First-principles data

Calculations on Rb2MgCdF6 [Fm-3m] with PBEsol+D3 (remark: doubtful: it includes the strain energy of another functional's geometry) yield a ΔE$_{f}$ of -3.07 eV atom⁻¹.
With SevenNet-l3i5 (machine-learned potential), we obtain for PtAgO$_{2}$ [#10] a ΔE$_{f}$ of -0.33 eV atom⁻¹.
Calculations on ZrSi$_{3}$C$_{4}$ [#38] with DFT-PBEsol yield a ΔE$_{f}$ of -0.01 eV atom⁻¹.
With PET-OMat-S (machine-learned potential), we obtain for SnHg$_{4}$SeTe$_{4}$ [#44] a mean atomic volume of 37.4 Å³/atom.